Th3P4-type Th3Sb4, temperature: 600, bands: hse06, carriers: electrons, doping: 19; perturbation theory (r2SCAN); electronic dielectric constant supplied to AMSET: 26.2
LiAgS [F-43m], temperature: 300, carriers: holes, doping: 19; DFT-r2SCAN; electronic dielectric constant supplied to AMSET: 6.2; static dielectric constant used in AMSET: 13.4; effective polar optical phonon energy: 36 meV; longitudinal modulus used as AMSET input: 82 GPa